Formula & Symmetry & System & Method & Result & observed \\
\hline
ordered InAs0.875Sb0.125 & P-4m2, #115 & biaxial ε∥ = +2.4%, (001) plane & r2SCAN & unit cell dimension a 8.938 Å; unit-cell edge length c 5.987 Å; ρ 5.432 g/cm^3; ⟨dNN⟩ 2.673 Å; minimum first-shell distance around As 2.659 Å; longest center-to-vertex distance in the As coordination polyhedron 2.692 Å & - \\
SnS & P2_1/m, #11 & - & HSE06 & unit cell dimension a 4.326 Å; unit-cell parameter b 4.015 Å; unit-cell edge length c 6.007 Å; ρ 5.041 g/cm^3; ⟨dNN⟩ 2.623 Å; ∠(a, c) of the conventional cell 107.8 degrees & SnS (Pnma): density 5.08 g/cm³ (288 to 298 K) \\
Ni2MnGa & I4/mmm, #139 & at a pressure of 5 GPa & PBEsol & unit cell dimension a 3.699 Å; unit-cell edge length c 6.616 Å; ρ 8.882 g/cm^3; ⟨dNN⟩ 2.481 Å; minimum first-shell distance around Mn 2.481 Å; longest center-to-vertex distance in the Mn coordination polyhedron 2.615 Å & Ni2MnGa (L21, Fm-3m) at ambient pressure: density 8.09 g/cm³ (powder, X-ray density from cell 5.835 A, X-ray diffraction); Ni2MnGa (non-modulated tetragonal martensite, I4/mmm) at ambient pressure: a = 3.852, c = 6.58 Å \\
MgZrF6 & P4/mmm, #123 & biaxial ε∥ = +0.8%, (001) plane & HSE06 & unit cell dimension a 4.099 Å; unit-cell edge length c 8.113 Å; ρ 2.796 g/cm^3; ⟨dNN⟩ 1.998 Å; minimum first-shell distance around Mg 2.050 Å; longest center-to-vertex distance in the Mg coordination polyhedron 2.145 Å & - \\
1T-SiTe2 & - & uniaxial strain ε = -1.5% along [11-20] & r2SCAN+D3(BJ) & unit cell dimension a 3.792 Å; unit-cell edge length c 6.745 Å; ρ 5.671 g/cm^3; ⟨dNN⟩ 2.700 Å; minimum first-shell distance around Si 2.700 Å; longest center-to-vertex distance in the Si coordination polyhedron 2.718 Å & unstrained SiTe2 (CdI2 type, P-3m1): density 4.39 g/cm³ (pycnometry) \\
Hg7In & Fm-3m & - & r2SCAN & unit cell dimension a 9.485 Å; ρ 11.82 g/cm^3; ⟨dNN⟩ 3.353 Å & - \\
IrGe4 & P3_121, #152 & - & r2SCAN & unit cell dimension a 6.235 Å; unit-cell edge length c 7.802 Å; ρ 9.156 g/cm^3; ⟨dNN⟩ 2.551 Å; minimum first-shell distance around Ir 2.532 Å; longest center-to-vertex distance in the Ir coordination polyhedron 2.594 Å & a = 6.211, c = 7.77 Å (hexagonal) \\
FrCsAu6Se4 & C2/m, #12 & biaxial ε∥ = +2.4%, (010) plane & HSE06 & unit cell dimension a 16.55 Å; unit-cell parameter b 6.293 Å; unit-cell edge length c 11.82 Å; ρ 7.178 g/cm^3; ⟨dNN⟩ 2.688 Å; minimum first-shell distance around Se 2.439 Å & - \\
Cs2AgAuS2 & P-6m2, #187 & P-6m2 ordering, 0% unlike pairs & PBEsol & unit cell dimension a 4.307 Å; unit-cell edge length c 10.49 Å; ρ 6.254 g/cm^3; ⟨dNN⟩ 2.859 Å & - \\
NaSr2Fe2N3 & C2/c, #15 & uniaxial strain ε = -1.5% along [100] & r2SCAN & unit cell dimension a 6.406 Å; unit-cell parameter b 11.46 Å; unit-cell edge length c 7.088 Å; ρ 4.493 g/cm^3; ⟨dNN⟩ 2.111 Å; minimum first-shell distance around Fe 1.863 Å & - \\
C4H6N4O3Se2 & P-1 & -0.8% biaxial strain in the (100) plane & r2SCAN+D3(BJ) & unit cell dimension a 5.451 Å; unit-cell parameter b 8.789 Å; unit-cell edge length c 9.381 Å; ρ 2.509 g/cm^3; ⟨dNN⟩ 1.259 Å; minimum first-shell distance around O 1.234 Å & - \\
Pr2O2S & P-3m1, #164 & biaxial ε∥ = +1.5%, (11-20) plane & PBEsol & unit cell dimension a 3.917 Å; unit-cell edge length c 6.780 Å; ρ 6.461 g/cm^3; ⟨dNN⟩ 2.443 Å; minimum first-shell distance around Pr 2.319 Å; longest center-to-vertex distance in the Pr coordination polyhedron 2.363 Å & unstrained Pr2O2S (hexagonal, P-3m1): a = 3.974, c = 6.825 Å, density 6.16 g/cm³ \\
Na6CrS4 & P6_3mc, #186 & collinear AFM, moments changing sign from one (0001) plane to the next & r2SCAN & unit cell dimension a 8.996 Å; unit-cell edge length c 6.793 Å; ρ 2.219 g/cm^3; ⟨dNN⟩ 2.598 Å & - \\
Ni2CuAl & P2/m, #10 & - & r2SCAN & unit cell dimension a 4.168 Å; unit-cell parameter b 2.666 Å; unit-cell edge length c 4.294 Å; ρ 7.576 g/cm^3; ⟨dNN⟩ 2.474 Å; ∠(a, c) of the conventional cell 107.2 degrees & - \\
MnFe2PdNi2 & Pmmm, #47 & at a pressure of 3 GPa & PBEsol & unit cell dimension a 2.552 Å; unit-cell parameter b 3.540 Å; unit-cell edge length c 7.608 Å; ρ 9.431 g/cm^3; ⟨dNN⟩ 2.452 Å; minimum first-shell distance around Pd 2.552 Å & - \\
GeSb4S7 & P-3m1, #164 & biaxial ε∥ = +0.75%, (0001) plane & r2SCAN+rVV10 & unit cell dimension a 3.904 Å; unit-cell edge length c 21.51 Å; ρ 4.586 g/cm^3; ⟨dNN⟩ 2.695 Å; minimum first-shell distance around S 2.661 Å; longest center-to-vertex distance in the S coordination polyhedron 2.894 Å & - \\